DFT results

hydroxylated α-cristobalite SiO2(101) (single silanols, 4.9 OH/nm²), reaction O-SiH(NMe2)2* + glycol → O-SiH(NMe2)(OCH2CH2OH)* + HNMe2 (co-reactant's ligand exchange; following O-H* + SiH(NMe2)3 → O-SiH(NMe2)2* + HNMe2; the grafted Si is bonded to one O of the surface), 1.63 nm² supercell by r2SCAN+rVV10 (remark: not checked against measurements) => energy change on reactant adsorption (adsorbed minus separated) -1.09 eV, reaction energy with reactants and products at infinite separation -0.59 eV, ΔE_rxn (separated reactants → separated products, best site found) -0.97 eV, relative energy of the adsorbed product state before desorption (separated reactants = 0) -1.39 eV, ΔE for desorption of the volatile product 0.79 eV